At the rVV10 level, ordered WSe₀.₅Te₁.₅ (Pmc2₁, orthorhombic) shows a volume of 25.4 Å³ per atom.
At the HISS level, Mn at the Ti position (Mn_Ti) (14-fold site) in Ti₃SiC (Cmcm, orthorhombic) (1-in-18 replacement) shows a density of states within about 0.4 eV of the Fermi level of 0.406 states/eV per atom, a spin polarisation near the Fermi level of -2.60 %, a net spin moment of the cell of 4.278 μB and a largest spin moment on one atom of 3.773 μB.
At the PBEsol+DMFT level, Cr₈Co (C2/m, monoclinic) shows a largest lasting moment of a d shell in the paramagnet of 0.839 μB, a largest instantaneous moment of a d shell of 1.981 μB and a mass enhancement of the quasiparticles of 1.683.
According to r2SCAN meta-GGA, the (0001) surface of Ir4Co (R-3m) (10.8 Å film) has a calculated band gap of 0.00 eV.
According to r2SCAN50, Sn at the Pb position (Sn_Pb) (next to 4 S and 2 Te) in ordered PbS₀.₅Te₀.₅ (P-1, triclinic) (1-in-16 replacement) (remark: doubtful: the cells may differ in a second way, such as a distortion that only some of them made, so their differences needn't come from the stated change) has a calculated widest gap near the Fermi level of 2.741 eV and a calculated gap between filled and empty levels of 2.741 eV.
At the r2SCAN meta-GGA level, Mg at the Ag position (Mg_Ag) in Y₅Rh₂Ag (Fmmm, orthorhombic) (1-in-4 replacement) shows a density of states within about 0.4 eV of the Fermi level of 0.861 states/eV per atom.
At the r2SCAN meta-GGA level, the orthorhombic GdF₃(100) surface (9.8 Å thick) shows a net magnetic moment of 1.75 μB per atom.
According to r2SCANh, LiMnCl3 (R-3) has a largest spin moment on one atom of 4.548 μB.
According to GGA-PBEsol, Sc2CuNi5Ge (Cm) has a density of states within about 0.4 eV of the Fermi level of 0.650 states/eV per atom and an energy of mixing from Sc2Ni6Ge and Sc2Cu6Ge in the C2/m structure of 8.615 meV/atom.
According to GGA-PBEsol, Ga at the Mg position (Ga_Mg) in MgIn₂SnAs₄ (I-42m, tetragonal) (1-in-4 replacement) has a substitution energy of 0.86 eV.
At the HSE06 hybrid DFT level, Bi at the Hf position (Bi_Hf) in CaLa₂HfO₆ (R3, rhombohedral) (1-in-4 replacement) shows a lattice constant a of 5.936 Å, a lattice constant c of 14.92 Å, a mean distance from the doped site to its 6 nearest neighbours of 2.224 Å and a change in volume per atom of 1.803 %.
According to r2SCAN meta-GGA, Al₂In₂PAsSb₂ (Amm2, orthorhombic) has a bulk modulus of 59 GPa.
According to HSE06 hybrid DFT, Sr at the Ca position (Sr_Ca) in CaMg₃ (P6₃/mmc, hexagonal) (1-in-12 replacement) has a density of states within about 0.4 eV of the Fermi level of 0.489 states/eV per atom.
At the HSE06 hybrid DFT level, the Y₂RhPd(110) surface (Fm-3m, cubic) (4.8 Å thick) (remark: doubtful: it includes the strain energy of another functional's geometry) shows a surface energy of 1.05 J/m².
At the GGA-PBEsol level, Rb substituting for Ba in Ba2LaRuO6 (P-1) (1 in 6) (remark: not the ground state) shows a net spin moment of the cell of 8 μB.
According to MACE-MPA-0 (machine-learned potential), a neutral interstitial N atom (Nᵢ) in MnFe₈Pt₂Pd (Pm, monoclinic) (24-atom simulation cell, with respect to the elemental phases) (remark: not the ground state) has a formation energy of -0.81 eV.